First-principles data

According to DFT (r2SCAN), Ru on B's site in BN in F-43m (charge +1) has an onsite force constant Φii of the ruthenium atom along any direction of 37.9 eV/Å².